* C₆H₁₆N₂O₇P₂Zn (P-1): r²SCAN+rVV10 splitting of the top two valence bands 0.09 eV
* NaGa₃Te₅ (R32): r²SCAN+rVV10 splitting of the top two valence bands 0.04 eV
* Na₃Pm₃HfS₈ (R-3m): r²SCAN+rVV10 splitting of the top two valence bands 0.00 eV
* TlCuTiTe₃ (P2₁/m): r²SCAN+rVV10 splitting of the top two valence bands 0.02 eV
* NaBa₄Ga₂B₈O₁₈Br₃ (P4₂nm): DFT-r2SCAN splitting of the top two valence bands 0.00 eV
* SbF₄ (P2₁/c): r²SCAN+rVV10 splitting of the top two valence bands 0.00 eV
* CsRb2K3F6 (C2/m): DFT-r2SCAN splitting of the top two valence bands 0.00 eV
* K₃Tl₃GeBr₈ (R-3m): r²SCAN+rVV10 splitting of the top two valence bands 0.04 eV
* LiB5O7(OH)2 (P21/c): DFT-r2SCAN splitting of the top two valence bands 0.00 eV
* Tl4InBr7 (C2/m): r²SCAN+rVV10 splitting of the top two valence bands 0.28 eV
* LaBiS₃ (P2₁/m): r²SCAN+rVV10 splitting of the top two valence bands 0.02 eV
* antifluorite K₂Te: r²SCAN+rVV10 splitting of the top two valence bands 0.00 eV
* La2SnSe4 (C2/m): r²SCAN+rVV10 splitting of the top two valence bands 1.00 eV
* Ho₅ErN₆ (C2/m): DFT-r2SCAN splitting of the top two valence bands 0.00 eV
* Ba₇Ti(BO₃)₆ (R-3): DFT-r2SCAN splitting of the top two valence bands 0.00 eV
* Li4SnO4 (Cmcm): DFT-r2SCAN splitting of the top two valence bands 0.00 eV
* Cs3Pb2MgBr9 (P-3m1): r²SCAN+rVV10 splitting of the top two valence bands 0.43 eV
* Ga₂TiO₅ (P2₁): DFT-r2SCAN splitting of the top two valence bands 0.06 eV
* CsMgCoH₆ (P312): DFT-r2SCAN splitting of the top two valence bands 0.01 eV
* γ-NH₄I: r²SCAN+rVV10 splitting of the top two valence bands 0.00 eV
* Ga₂Se₂S (Cc): DFT-r2SCAN splitting of the top two valence bands 0.50 eV
* FrYbCl₃ (Pm-3m): r²SCAN+rVV10 splitting of the top two valence bands 0.00 eV
* GeSi₂H (P-3m1): r²SCAN+rVV10 splitting of the top two valence bands 0.00 eV
* K₄TlBr₅ (Immm): r²SCAN+rVV10 splitting of the top two valence bands 1.07 eV